Formula & Space group & Case & Theory & Remark & Formation enthalpy [eV] \\
\hline
SiGe & Cm & neutral Si vacancy (site 3 of 5), 30-atom cell, Ge-rich & r2SCAN & doubtful: it includes the strain energy of another functional's geometry & 3.42 \\
trigonal Al$_{4}$As$_{2}$PSb & P3m1 & neutral vacancy on the Al sublattice (next to 4 As), 32-atom supercell, referenced to the pure elements & TPSS & doubtful: it includes the strain energy of another functional's geometry & 3.17 \\
monoclinic Al$_{4}$As$_{4}$GaSb & Cm & neutral vacancy on the Al sublattice (site 2 of 4), 30-atom supercell, referenced to the pure elements & PBEsol+D3 & doubtful: it includes the strain energy of another functional's geometry & 3.55 \\
monoclinic Ge$_{3}$O$_{8}$Si & P2 & neutral vacancy on the O sublattice (site 2 of 4), 24-atom supercell, referenced to the pure elements & SevenNet-l3i5 (machine-learned potential) & - & 4.01 \\
TaWC2 & Pmm2 & neutral C vacancy (next to 4 Ta and 2 W), 32-atom cell, from the pure elements & r2SCAN & - & 1.27 \\
tetragonal HfO$_{4}$Zr & I4$_{1}$/a & neutral native Hf interstitial, 24-atom supercell, referenced to the pure elements & LAK & doubtful: it includes the strain energy of another functional's geometry & 4.76 \\
ZrCl3 & P63/mcm & neutral Zr vacancy, 24-atom cell, Cl-rich & LDA & - & -6.85 \\
defect chalcopyrite CdGa$_{2}$Se$_{4}$ & I$\bar{4}$ & neutral vacancy on the Ga sublattice (site 1 of 2), 35-atom supercell, referenced to the pure elements & BLYP & doubtful: it includes the strain energy of another functional's geometry & 3.11 \\
GaP & C2/m & neutral Ga interstitial, under -1% of biaxial strain in the (11-20) plane, 36-atom cell, Ga-rich & PET-OMat-S (machine-learned potential) & - & 2.58 \\
In2AlGaS6 & R3 & Ga_In^{0} (site 1 of 2), 30-atom cell, μ_i = μ_i(pure element) & MACE-MPA-0 (machine-learned potential) & - & 0.17 \\
orthorhombic O$_{3}$SiZn & Imm2 & neutral vacancy on the Zn sublattice, 30-atom supercell, referenced to the pure elements & AM05 & doubtful: it includes the strain energy of another functional's geometry & 5.08 \\
cubic CaHfIrZn & F$\bar{4}$3m & neutral Ca on the Zn site, 32-atom supercell, referenced to the pure elements & PET-MAD-S 1.6 (machine-learned potential) & - & 1.60 \\
trigonal N$_{2}$NbTa & P31m & neutral vacancy on the N sublattice (next to 3 Nb and 2 Ta), 36-atom supercell, referenced to the pure elements & PBE & - & 3.17 \\
trigonal Al$_{10}$MoW & P312 & neutral vacancy on the Al sublattice (site 5 of 5), 36-atom supercell, referenced to the pure elements & PBEsol & - & 2.18 \\
WMo2S2Se4 & - & neutral Mo vacancy (next to 4 S and 2 Se) in a sheet, 27-atom cell, from the pure elements & PET-OMat-S (machine-learned potential) & - & 5.50 \\
triclinic Ga$_{2}$InSb$_{3}$ & P1 & neutral In on the Ga site (site 2 of 4), 24-atom supercell, referenced to the pure elements & PBEsol & - & 0.16 \\
rhombohedral CHfN$_{3}$Zr$_{3}$ & R3m & neutral native N interstitial, 32-atom supercell, referenced to the pure elements & r2SCAN & - & 2.64 \\
monoclinic GaInP$_{2}$ & Pm & neutral vacancy on the In sublattice (site 2 of 3), 24-atom supercell, referenced to the pure elements & MACE-MPA-0 (machine-learned potential) & - & 2.66 \\
cubic AgSe & F$\bar{4}$3m & neutral Ag on the Se site, Se-rich limit, 32-atom supercell & PET-OMAD-S (machine-learned potential) & - & 0.71 \\
monoclinic HfO$_{8}$TiZr$_{2}$ & Pm & neutral Li interstitial, 24-atom supercell, referenced to the pure elements & PW91 & doubtful: it includes the strain energy of another functional's geometry & 0.39 \\
tetragonal InN$_{2}$Sc & P4/mmm & neutral In on the Sc site, 32-atom supercell, referenced to the pure elements & MACE-MPA-0 (machine-learned potential) & - & 4.32 \\
orthorhombic SSe$_{3}$W$_{2}$ & Pmn2$_{1}$ & neutral vacancy on the Se sublattice (site 3 of 3), 24-atom supercell, referenced to the pure elements & PBE+D3(BJ) & - & 3.03 \\
trigonal Ga$_{3}$N$_{2}$P & P3m1 & neutral vacancy on the N sublattice (site 1 of 4), 36-atom supercell, referenced to the pure elements & r2SCAN & doubtful: it includes the strain energy of another functional's geometry & 2.52 \\
Al3PAs2 & P3m1 & neutral P vacancy, 54-atom cell, from the pure elements & PET-OMat-S (machine-learned potential) & - & 3.97 \\